Simulation summary

tetragonal (P42/nmc) ZrO2 with Ca on 3.12% of the cation sites and compensating vacancies on 1.56% of the O sites, clamped to the polar phase's (001) plane at 0% biaxial strain, in its own lowest orientation, one quasi-random Zr31CaO63 cell by DFT (PBEsol) (remark: not checked against measurements) -> short lattice constant of the pseudocubic cell 5.055 angstrom, bpc (apc ≤ bpc ≤ cpc) 5.071 angstrom, pseudocubic long-axis length 5.259 angstrom
antipolar orthorhombic (Pbca) ZrO2 with Sn on 6.25% of the cation sites and uncompensated vacancies on 3.12% of the O sites, stress-free, one quasi-random Zr30Sn2O62 cell by DFT (PBEsol) (remark: not checked against measurements) -> short lattice constant of the pseudocubic cell 5.003 angstrom, bpc (apc ≤ bpc ≤ cpc) 5.098 angstrom, pseudocubic long-axis length 5.257 angstrom
antipolar orthorhombic (Pbca) HfO2 with Sn on 37.5% of the cation sites, stress-free, one quasi-random Hf20Sn12O64 cell by r2SCAN+rVV10 (remark: not checked against measurements) -> short lattice constant of the pseudocubic cell 4.991 angstrom, bpc (apc ≤ bpc ≤ cpc) 5.050 angstrom, pseudocubic long-axis length 5.202 angstrom
antipolar orthorhombic (Pbca) HfO2 with Y on 12.5% of the cation sites and compensating vacancies on 3.12% of the O sites, with the dopants filling adjacent cation planes in turn, normal to the polar phase's a axis, σ = 0, Hf28Y4O62 supercell by DFT-LDA -> short lattice constant of the pseudocubic cell 5.009 angstrom, bpc (apc ≤ bpc ≤ cpc) 5.045 angstrom, pseudocubic long-axis length 5.186 angstrom
tetragonal (P42/nmc) HfO2 with Sc on 3.12% of the cation sites and Nb on 3.12% of the cation sites, stress-free, one quasi-random Hf30ScNbO64 cell by HSE06 hybrid DFT (remark: not checked against measurements; the tetragonal cell is distorted, and is tetragonal only on average) -> short lattice constant of the pseudocubic cell 5.065 angstrom, bpc (apc ≤ bpc ≤ cpc) 5.093 angstrom, pseudocubic long-axis length 5.230 angstrom
monoclinic (P21/c) HfO2 with Ti on 6.25% of the cation sites, clamped to the polar phase's (001) plane at -3% biaxial strain, in its own lowest orientation, one quasi-random Hf30Ti2O64 cell by r2SCAN meta-GGA (remark: not checked against measurements) -> short lattice constant of the pseudocubic cell 4.861 angstrom, bpc (apc ≤ bpc ≤ cpc) 5.085 angstrom, pseudocubic long-axis length 5.395 angstrom
P21/c HfO2 co-doped with 12.5% La on the cation sublattice and 6.25% F on the anion sublattice, zero stress, one Hf28La4O60F4 special quasirandom structure (SQS) by DFT (PBEsol) (remark: not checked against measurements) -> short lattice constant of the pseudocubic cell 5.210 angstrom, bpc (apc ≤ bpc ≤ cpc) 5.213 angstrom, pseudocubic long-axis length 5.365 angstrom
m-Hf0.5Zr0.5O2 (space group P21/c) with uncompensated oxygen vacancies at 1.56% of oxygen sites, epitaxially strained to the (001) plane of the polar phase at +2% biaxial strain, in its own lowest-energy orientation, single Hf16Zr16O63 SQS by DFT (PBEsol) (remark: not checked against measurements) -> short lattice constant of the pseudocubic cell 5.130 angstrom, bpc (apc ≤ bpc ≤ cpc) 5.135 angstrom, pseudocubic long-axis length 5.345 angstrom
Hf0.5Zr0.5O2:C (12.5 cat%) in the monoclinic P21/c phase, zero stress, one Hf14Zr14C4O64 special quasirandom structure (SQS) by HSE06 hybrid DFT (remark: not checked against measurements) -> short lattice constant of the pseudocubic cell 5.136 angstrom, bpc (apc ≤ bpc ≤ cpc) 5.209 angstrom, pseudocubic long-axis length 5.339 angstrom
La/Nb co-substituted ZrO2 (monoclinic, P21/c) with cation fractions of 6.25% and 6.25%, respectively, epitaxially strained to the (001) plane of the polar phase at 0% biaxial strain, in its own lowest-energy orientation, single Zr28La2Nb2O64 SQS by r2SCAN+rVV10 (remark: not checked against measurements) -> short lattice constant of the pseudocubic cell 5.097 angstrom, bpc (apc ≤ bpc ≤ cpc) 5.287 angstrom, pseudocubic long-axis length 5.293 angstrom
tetragonal (P42/nmc) Hf0.5Zr0.5O2 with Al on 6.25% of the cation sites and compensating vacancies on 1.56% of the O sites, stress-free, one quasi-random Hf15Zr15Al2O63 cell by r2SCAN meta-GGA (remark: not checked against measurements; the tetragonal cell has distorted in this method) -> short lattice constant of the pseudocubic cell 5.070 angstrom, bpc (apc ≤ bpc ≤ cpc) 5.071 angstrom, pseudocubic long-axis length 5.223 angstrom
monoclinic (P21/c) HfO2 with Y on 3.12% of the cation sites and F on 1.56% of the anion sites, stress-free, one quasi-random Hf31YO63F cell by r2SCAN+rVV10 (remark: not checked against measurements) -> short lattice constant of the pseudocubic cell 5.104 angstrom, bpc (apc ≤ bpc ≤ cpc) 5.189 angstrom, pseudocubic long-axis length 5.273 angstrom
Hf0.5Zr0.5O2:Sc (12.5 cat%) in the monoclinic P21/c phase with compensating V_O on 3.12% of sites, epitaxially strained to the (001) plane of the polar phase at +2% biaxial strain, in its own lowest-energy orientation, single Hf14Zr14Sc4O62 SQS by DFT (PBEsol) (remark: not checked against measurements) -> short lattice constant of the pseudocubic cell 5.138 angstrom, bpc (apc ≤ bpc ≤ cpc) 5.140 angstrom, pseudocubic long-axis length 5.313 angstrom
P42/nmc-phase ZrO2 whose cation sites are 6.25% Li and whose O sites are 4.69% vacant, the vacancies compensating the dopant, zero stress, one Zr30Li2O61 special quasirandom structure (SQS) by DFT-LDA (remark: not checked against measurements; the tetragonal cell has distorted in this method) -> short lattice constant of the pseudocubic cell 5.061 angstrom, bpc (apc ≤ bpc ≤ cpc) 5.062 angstrom, pseudocubic long-axis length 5.064 angstrom
P42/nmc-phase Hf0.5Zr0.5O2 whose cation sites are 6.25% Ba and whose O sites are 3.12% vacant, the vacancies compensating the dopant, zero stress, one Hf15Zr15Ba2O62 special quasirandom structure (SQS) by HSE06 hybrid DFT (remark: not checked against measurements; the tetragonal cell is distorted, and is tetragonal only on average) -> short lattice constant of the pseudocubic cell 5.119 angstrom, bpc (apc ≤ bpc ≤ cpc) 5.141 angstrom, pseudocubic long-axis length 5.211 angstrom
Yb-doped antipolar orthorhombic Pbca Hf0.5Zr0.5O2 with 12.5% Yb on the cation sites and 3.12% charge-compensating O vacancies on the O sites, zero stress, one Hf14Zr14Yb4O62 special quasirandom structure (SQS) by DFT (PBEsol) (remark: not checked against measurements) -> short lattice constant of the pseudocubic cell 5.047 angstrom, bpc (apc ≤ bpc ≤ cpc) 5.109 angstrom, pseudocubic long-axis length 5.242 angstrom
tetragonal (P42/nmc) ZrO2 with Ga on 6.25% of the cation sites and compensating vacancies on 1.56% of the O sites, clamped to the polar phase's (111) plane at 0% biaxial strain, in its own lowest orientation, one quasi-random Zr30Ga2O63 cell by DFT-LDA (remark: not checked against measurements) -> short lattice constant of the pseudocubic cell 5.022 angstrom, bpc (apc ≤ bpc ≤ cpc) 5.033 angstrom, pseudocubic long-axis length 5.123 angstrom
monoclinic (P21/c) ZrO2 with Sc on 6.25% of the cation sites and F on 3.12% of the anion sites, stress-free, one quasi-random Zr30Sc2O62F2 cell by DFT-LDA (remark: not checked against measurements) -> short lattice constant of the pseudocubic cell 5.090 angstrom, bpc (apc ≤ bpc ≤ cpc) 5.168 angstrom, pseudocubic long-axis length 5.247 angstrom
antipolar orthorhombic (Pbca) HfO2 with Gd on 6.25% of the cation sites, Ce on 3.12% of the cation sites and compensating vacancies on 1.56% of the O sites, stress-free, one quasi-random Hf29Gd2CeO63 cell by DFT-LDA (remark: not checked against measurements) -> short lattice constant of the pseudocubic cell 4.993 angstrom, bpc (apc ≤ bpc ≤ cpc) 5.055 angstrom, pseudocubic long-axis length 5.199 angstrom
t-phase (P42/nmc) HfO2 with an uncompensated O-vacancy concentration of 6.25% of O sites, σ = 0, Hf32O60 supercell by DFT-LDA (remark: not checked against measurements; the tetragonal cell is distorted, and is tetragonal only on average) -> short lattice constant of the pseudocubic cell 5.004 angstrom, bpc (apc ≤ bpc ≤ cpc) 5.005 angstrom, pseudocubic long-axis length 5.086 angstrom
ZrO2, tetragonal, S.G. P42/nmc, 6.25% of cation sites occupied by Ge, epitaxially strained to the (111) plane of the polar phase at -2% biaxial strain, in its own lowest-energy orientation, single Zr30Ge2O64 SQS by r2SCAN+rVV10 (remark: not checked against measurements) -> short lattice constant of the pseudocubic cell 5.055 angstrom, bpc (apc ≤ bpc ≤ cpc) 5.061 angstrom, pseudocubic long-axis length 5.238 angstrom
HfO2:Co (9.38 cat%) in the monoclinic P21/c phase with compensating V_O on 4.69% of sites, zero stress, one Hf29Co3O61 special quasirandom structure (SQS) by r2SCAN meta-GGA (remark: not checked against measurements) -> short lattice constant of the pseudocubic cell 5.123 angstrom, bpc (apc ≤ bpc ≤ cpc) 5.133 angstrom, pseudocubic long-axis length 5.291 angstrom
ZrO2:Ba (6.25 cat%) in the monoclinic P21/c phase with compensating V_O on 3.12% of sites, epitaxially strained to the (111) plane of the polar phase at 0% biaxial strain, in its own lowest-energy orientation, single Zr30Ba2O62 SQS by r2SCAN meta-GGA (remark: not checked against measurements; the monoclinic phase is strongly distorted) -> short lattice constant of the pseudocubic cell 4.968 angstrom, bpc (apc ≤ bpc ≤ cpc) 5.155 angstrom, pseudocubic long-axis length 5.333 angstrom
Al/W co-substituted ZrO2 (monoclinic, P21/c) with cation fractions of 6.25% and 3.12%, respectively, zero stress, one Zr29Al2WO64 special quasirandom structure (SQS) by DFT-LDA (remark: not checked against measurements) -> short lattice constant of the pseudocubic cell 5.060 angstrom, bpc (apc ≤ bpc ≤ cpc) 5.130 angstrom, pseudocubic long-axis length 5.248 angstrom